First-principles data

Within r²SCAN, BiAu2Ag (space group P4/mmm) is found to have a nearest-neighbour spacing d(Au–Au) of 2.81 Å, a closest Ag–Au contact distance of 2.93 Å and a closest Au–Bi contact distance of 3.08 Å.
Within r²SCAN, Pb2Rb2O3 (space group I2_13) is found to have an energy spacing of the two uppermost valence bands of 1.20 eV.
Within r²SCAN, Ga5CuRh6 (space group Cmmm) is found to have a Rh-4d N(EF) per eV per Rh atom of 0.35, a Cu-3d N(EF) per eV per Cu atom of 0.19, a Ga-4s N(EF) per eV per Ga atom of 0.011 and a Ga-4p N(EF) per eV per Ga atom of 0.084.
Within r²SCAN, SrIrB (space group Cmce) is found to have an iridium 5d occupation number per atom of 8.1, an Ir 5d-band center vs. EF (occupied states) of -2.97 eV, a boron 2p occupation number per atom of 2.6 and a B 2p-band center vs. EF (occupied states) of -3.36 eV.